Simulation summary

Calculations on the reaction [C4H9S]* + WCl5 → Cl* + [C4H9S]WCl4 at a full inhibitor layer of butanethiol (bound by BuSH → C4H9S* + ½ H2; 6.1 per nm²) on bare (110) face of tungsten (10 Pa gas pressure, 1.48 nm² cell) with transition-state theory on rev-vdW-DF2//r2SCAN+rVV10 (remark: not checked against measurements; a higher saddle may lie on the way; an inhibitor lifts off the surface, over an unknown barrier; from a constrained structure, not a true saddle; includes a rearrangement of the surface; the adsorbed precursor is ionized, so this holds only at about one per cell; the separated products may be too high; the top may be a constrained point on the way into the layer; with estimated vibrations) yield a log₁₀ of the net reaction rate per surface site (s⁻¹) at 250 °C, side reactions ignored of -18.4, a log₁₀ of the net reaction rate per surface site (s⁻¹) at 400 °C, side reactions ignored of -14.5 and a log₁₀ of the net reaction rate per surface site (s⁻¹) at 550 °C, side reactions ignored of -11.9. Calculations on the reaction O-H* + ZnEt2 → O-ZnEt* + C2H6 (ZnEt2 = diethylzinc) at a full inhibitor layer of butanethiol (bound by BuSH + OH* → C4H9S* + H2O; 3.3 per nm²), less one molecule per cell, on amorphous HfO2 surface with an OH density of 6.7 nm⁻² (10 Pa gas pressure, 1.19 nm² cell) with transition-state theory on optB88-vdW//r2SCAN+rVV10 (remark: not checked against measurements; one patch of a glass that a learned potential made; with estimated vibrations) yield an Arrhenius activation energy for reaction from the adsorbed state (250 °C) of 0.50 eV, a common logarithm of the forward reaction rate coefficient (per second, from the adsorbed state) at 250 °C of 7.3, a log10 of the backward rate constant (s⁻¹) at 250 °C of -4.5, an Arrhenius activation energy for desorption of the gaseous product at 250 °C of 0.35 eV, a log10 k_des (k_des in s⁻¹) for the gaseous product at 250 °C of 11.2 and a log10 of the reactive sticking coefficient at 250 °C of -3.2. With optB88-vdW//r2SCAN+rVV10, we obtain for the reaction GeCl4 → GeCl3* + Cl* on H-terminated Si0.5Ge0.5(100)-(2×1) (one H per dimer atom) (1.22 nm² supercell) (remark: r2SCAN+rVV10 missed its lab check on barriers; one random arrangement of the alloy; other bonds change too) a transition-state energy relative to the adsorbed state of 1.40 eV and an energy of the transition state with respect to the separated reactants of 0.94 eV. With transition-state theory on optB88-vdW//r2SCAN+rVV10, we obtain for the reaction C4H12NSi* → CH3* + C3H9NSi* at a full inhibitor layer of bis(dimethylamino)dimethylsilane (bound by SiMe2(NMe2)2 → SiC4H12N* + C2H6N*; 1.3 per nm²) on clean c-TaN(100), distorted (1.54 nm² supercell) (remark: r2SCAN+rVV10 missed its lab check on layers' densities and losses; a structure isn't fully relaxed; its electronic state is in doubt; the ideal slab's distortion is peculiar to this cell; with estimated vibrations) an Arrhenius E_a,fwd at 250 °C of 1.51 eV, a base-10 logarithm of the forward rate constant in s⁻¹ at 250 °C of -1.7 and a log10 of the forward rate per site in s⁻¹ at 250 °C, ignoring the reverse reaction of -1.7. Calculations on the reaction Mo(PhEt)2 → Mo(PhEt)* + PhEt (Mo(PhEt)2 = bis(ethylbenzene)molybdenum) on (101) face of α-cristobalite (SiO2) bearing 4.9 chlorine atoms per square nanometer (1.63 nm² supercell) with rev-vdW-DF2//r2SCAN+rVV10 (remark: not checked against measurements) yield a ΔE_r for non-interacting reactants going to non-interacting products of 2.23 eV. Calculations on trihydrido(trimethylamine)aluminium adsorbed on clean TiN (100) facet (1.16 nm² supercell) with rev-vdW-DF2//r2SCAN+rVV10 (remark: not checked against measurements; its electronic state is in doubt) yield an adsorption energy for molecular (undissociated) adsorption, negative if favourable of -1.87 eV. Calculations on the reaction MoO2(acac)* + H2 → MoHO(OH)(acac)* on amorphous Si3N4 with 4.3 NH2 and 4.3 NH per nm², carrying the product of N-H* + MoO2(acac)2 → N-MoO2(acac)* + Hacac (10 Pa gas pressure, 2.33 nm² cell) with transition-state theory on r2SCAN+rVV10 (remark: not checked against measurements; its edge-sharing tetrahedra may be unusually reactive; one patch of a glass that a learned potential made; the precursor's own reaction is doubtful; the reference surface relaxed to a lower form; the slab has a lower form; with estimated vibrations) yield a log10 of the pre-exponential factor for the reaction from the adsorbed state in s⁻¹ at 250 °C of 10.1 and a common logarithm of the forward reaction rate coefficient (per second, from the adsorbed state) at 250 °C of -3.5. Calculations on the reaction Ru(C6H6)(chd·H)* + H2 → Ru(chd·H)(H2)* + C6H6 (with the co-reactant's H-H bond parted) on amorphous Al2O3 with 7.2 OH per nm², carrying the product of O-H* + Ru(C6H6)(chd) → O-Ru(C6H6)(chd·H)* (1.11 nm² cell) with rev-vdW-DF2//r2SCAN+rVV10 (remark: not checked against measurements; one patch of a glass that a learned potential made; the slab has a lower form) yield a ΔE_r for non-interacting reactants going to non-interacting products of 0.68 eV. Calculations on the reaction HfCl4 → HfCl3* + Cl* at a full inhibitor layer of butanethiol (bound by BuSH → C4H9S* + ½ H2; 5.9 per nm²) on bare (100) face of copper (10 Pa gas pressure, 1.01 nm² cell) with transition-state theory on rev-vdW-DF2//r2SCAN+rVV10 (remark: not checked against measurements; an inhibitor lifts off the surface, over an unknown barrier; includes a rearrangement of the surface; the inhibitors move aside, over an unknown barrier; the product can fall back, so it assumes a further step that takes 1 s; with estimated vibrations) yield a log₁₀ of the net reaction rate per surface site (s⁻¹) at 150 °C, side reactions ignored of -26.8, a log₁₀ of the net reaction rate per surface site (s⁻¹) at 250 °C, side reactions ignored of -24.0 and a log₁₀ of the net reaction rate per surface site (s⁻¹) at 350 °C, side reactions ignored of -22.1. With rev-vdW-DF2//r2SCAN+rVV10, we obtain for bis(ethylcyclopentadienyl)ruthenium adsorbed on a full inhibitor layer of (dimethylamino)trimethylsilane (bound by SiMe3(NMe2) → SiC5H14N* + ½ H2; 2.2 per nm²), less one molecule per cell, on bare (10-10) face of ruthenium (0.92 nm² supercell) (remark: not checked against measurements; crowded by its periodic images; its electronic state is in doubt; r2SCAN+rVV10's magnetism here may be an artefact) an adsorption energy for molecular (undissociated) adsorption, negative if favourable of -1.15 eV. With HSE06-D3(BJ)//r2SCAN+rVV10, we obtain for the reaction Ge2H6 → GeH2(GeH3)* + H* (opening one of the surface's Si-Si bonds) on hydrogen-terminated silicon (110) surface with one H atom on each topmost Si (1.25 nm² supercell) (remark: not checked against measurements; other bonds change too) a ΔE_rxn (separated reactants → adsorbed products) of 0.42 eV. Calculations on bis(ethylcyclopentadienyl)ruthenium adsorbed on a full inhibitor layer of butanethiol (bound by BuSH → C4H9S* + ½ H2; 6.5 per nm²), less one molecule per cell, on bare NiAl(110) (0.92 nm² cell) with transition-state theory on rev-vdW-DF2//r2SCAN+rVV10 (remark: not checked against measurements; the reference layer relaxed to a lower form; with estimated vibrations) yield an activation energy of non-dissociative desorption at 250 °C (Arrhenius) of 0.60 eV, a log10 of the first-order rate constant for molecular desorption in s⁻¹ at 150 °C of 11.1 and a log10 of the first-order rate constant for molecular desorption in s⁻¹ at 250 °C of 12.5. With transition-state theory on r2SCAN+rVV10, we obtain for the reaction Mo(CO)6 → Mo(CO)5* + CO* at a full inhibitor layer of pyridine (bound by pyridine → C5H4N* + ½ H2; 4.6 per nm²), less one molecule per cell, on bare (110) face of molybdenum (10 Pa gas pressure, 1.54 nm² cell) (remark: not checked against measurements; from a constrained structure, not a true saddle; the rate leaves out the wait in a deeper state, so may be far too fast; the top may be a constrained point on the way into the layer; with estimated vibrations) a log₁₀ of the net reaction rate per surface site (s⁻¹) at 250 °C, side reactions ignored of 2.9 and a log₁₀ of the net reaction rate per surface site (s⁻¹) at 350 °C, side reactions ignored of 1.9. With HSE06-D3(BJ)//r2SCAN+rVV10, we obtain for the reaction O-H* + Ru(EtCp)2 → O-Ru(EtCp)* + EtCpH (Ru(EtCp)2 = bis(ethylcyclopentadienyl)ruthenium) at a full inhibitor layer of 3-hexyne (bound by hexyne + H* → C6H11*; 2.8 per nm²) on (0001) surface of wurtzite CoO bearing 5.7 bridging OH groups per square nanometre, representing cobalt native oxide (1.40 nm² supercell) (remark: not checked against measurements; from a constrained structure, not a true saddle) an energy of the transition state with respect to the separated reactants of 7.31 eV, a transition-state energy relative to the adsorbed state of 7.96 eV and a TS energy on the inhibited surface relative to that on the uninhibited surface, each at its best site of 6.14 eV.